{"compound": "*HCHO → *HCO + *H on C2H5*-precovered Ru(0001), 5.9 C2H5* nm⁻²", "system": "surface cell area 1.02 nm²", "method": "harmonic transition-state theory on rev-vdW-DF2", "remark": "this method missed its lab check on clean surfaces' barriers; the layer rearranges into a higher form than its reference, and a lower one may exist; an adsorbed state may be short-lived", "log10 of the reverse rate constant in s⁻¹ at 300 °C, per site at unit coverages": 8.1}